First-principles data

- orthorhombic VSe (#62): DFT (LDA) density of states within about 0.4 eV of the Fermi energy 0.864 states/eV per atom
- orthorhombic Hf2TaNbGe2 (#71): PBEsol+DMFT largest long-lived d-shell local moment in the paramagnetic state 0.089 μ_B, largest equal-time local magnetic moment of any d shell 1.688 μ_B, mass enhancement factor 1.022
- EuZn11 (I41/amd), Ni substituting for Zn (site 1 of 3), 1 in 22: PET-OMat-S (machine-learned potential) energy of substitution -0.08 eV
- orthorhombic CoPt2Cu4 (#71), (010)-oriented surface, 7.2-Å-thick slab: EAM (force field) surface energy per unit area 2.16 J m⁻²
- InAl3Ga2Te3Se3 (Cm): r2SCAN+D3(BJ) hole conductivity effective mass (directional harmonic mean) 0.686 m_0, InGa5Te3Se3–InAl5Te3Se3 mixing energy (Cm endmembers as reference) -6.337 meV atom⁻¹
- rhombohedral Sr3SiN3 (#148): DFT (PBEsol) (remark: doubtful: the gap is so narrow that the bands may be inverted) electron band mass 1.91 m_0
- trigonal Ti3InS6 (#164), neutral sulfur vacancy defect (site 2 of 3), simulation box of 30 atoms: vdW-DF-C09 density of states within about 0.4 eV of the Fermi energy 0.533 states/eV per atom
- monoclinic CsKPb2Bi2 (#8), tin replacing bismuth, 1/12 substitution: r2SCAN+rVV10 density of states within about 0.4 eV of the Fermi energy 0.166 states/eV per atom